{"formula": "extra S atom at the dangling bond of a Si atom bound to three C atoms near the interface of SiO2 on the (0001) and (000-1) faces of 4H-SiC", "case": "0.8 Å from the SiO2/4H-SiC(0001) Si-face interface (interface 1), on the 4H-SiC side", "xc": "r2SCAN", "remark": "one site in one model; a lower structure may be missing; the passivant also bonds to other atoms; its rebonding leaves an atom further out short of a bond; its depth differs with its charge; the same calculation in HSE06 missed its lab check", "+1/0 CTL referenced to the 4H-SiC VBM [eV]": 0.29}